{"formula": "amorphous HfO2 with 6.7 OH/nm²", "case": "(cyclopentadienyl)tris(dimethylamido)hafnium adsorbed on a full inhibitor layer of acetic acid (bound by AcOH + OH* → C2H3O2* + H2O; 6.7 per nm²), A = 1.19 nm² per cell", "xc": "optB88-vdW//r²SCAN+rVV10", "remark": "not checked against measurements; one patch of a glass that a learned potential made", "adsorption energy of the intact molecule, negative when bound [eV]": -1.17}
{"formula": "bare Ru(0001) slab", "case": "reaction TiI4 → TiI3* + I*, A = 1.01 nm² per cell", "xc": "rev-vdW-DF2//r²SCAN+rVV10", "remark": "not checked against measurements; other bonds change too", "reaction energy before product desorption, relative to the separated reactants [eV]": -5.82}
{"formula": "an extra Ga atom in hydrogenated amorphous carbon (a-C:H) with 36% H", "case": "charge +1, Fermi level at mid-gap, mean over cells' lowest sites", "xc": "PBEsol on r²SCAN geometries", "remark": "not checked against measurements; the glass is a bond-switching model; the glass settled further in some cells", "incorporation energy with respect to bulk Ga [eV]": 2.48, "solution energy relative to a free Ga atom [eV]": -0.58}
{"formula": "B2 TiRh", "xc": "LAK", "remark": "not checked against measurements; the lattice has imaginary phonons at 295 K in one or more functionals", "ρ₀ × λ, isotropic constant electron mean free path [×10⁻¹⁶ Ω m²]": 5.42}
{"formula": "SiO2 on relaxed Si0.5Ge0.5(001)", "case": "O atom (bonded to 2 Si at 1.62 to 1.68 Å with an angle of 117°; 3.1 Å from the defect's centre; 0.4 Å into the amorphous SiO2 from the interface) at a Ge dangling bond (backed by two Si and one Ge) (charge 0; spin moment 1 μB; 1.4 Å into the Si0.5Ge0.5 from the interface) in a stack", "xc": "HSE06 ΔSCF", "remark": "atoms' shifts narrowly missed their lab check; one small model of the interface; the alloy is an ordered stand-in; the mean of any spin-split line", "O 1s core-electron binding energy shift (ΔCEBE), zeroed at the interior average of the amorphous SiO2 film without the defect [eV]": -1.36}
{"formula": "one added water molecule (whole or as two hydroxyls) in amorphous In-Zn oxide (In:Zn = 1:2)", "case": "average over sites adjacent to voids", "xc": "HISS", "remark": "a learned potential made the glass; not checked against measurements, and a related check on crystals missed", "dissociation energy ΔE_diss (intact molecule → two hydroxyls) [eV]": -0.76}
{"formula": "gas-phase reaction GeI2 → GeI + I", "xc": "a collision-limit estimate on CCSD(T)//PBE0-D3(BJ)", "remark": "not checked against measurements; spin-orbit coupling is treated only roughly", "log10 k_∞ (s⁻¹), upper bound, 200 °C": -12.2, "log10 k_∞ (s⁻¹), upper bound, 300 °C": -7.3, "log10 k_∞ (s⁻¹), upper bound, 400 °C": -3.9}
{"formula": "SiCl2* → SiCl* + Cl* on Rh(211)", "xc": "optB88-vdW//rev-vdW-DF2", "remark": "not checked against measurements", "ΔE_rxn (species adsorbed separately) [eV]": -1.19}